We ran r2SCAN with a full core hole on an O atom (neighbours Ga at 1.90 Å (which has 5 O), In at 2.06 Å (5 O), In at 2.18 Å (6 O)) in low-density amorphous InGaZnO4 (5.53 g/cm³) (quenched sample no. 6, free of defects, convolved with a 1 eV broadening function, energies calibrated on the observed peak of ZnO) (remark: such values missed their lab check; a learned potential made the glass) and found that its onset energy of the oxygen K-edge NEXAFS spectrum at the 0.25 Mb level is 531.20 eV, its centroid energy of the O K-edge absorption spectrum between 528 and 548 eV is 538.41 eV, its O K-edge NEXAFS peak position (1st of 4) is 532.2 eV, its O K-edge NEXAFS peak energy (2nd peak out of 4) is 534.4 eV, its energy of the 3rd of 4 peaks in the O K-edge XAS spectrum is 537.9 eV and its energy of the 4th of 4 peaks in the oxygen K-edge X-ray absorption spectrum is 543.4 eV.